DFT results

With r²SCAN, we obtain for an O atom (bonded to 3 In and 1 Zn; 3.01 Å from the defect) at an O vacancy holding two H (charge +2; as one H on metal and a hydroxyl; the missing O was bonded to 2 In, 1 Ga and 1 Zn; nearest metals Ga at 1.7 Å, Zn at 2.2 Å, In at 2.3 Å, In at 2.3 Å and In at 3.7 Å) in amorphous InGaZnO4 quenched at 270 K/ps (remark: such values missed their lab check; a learned potential made the glass) a nuclear quadrupole coupling constant C_Q of ¹⁷O of 3.68 MHz and an EFG asymmetry parameter η of 0.47.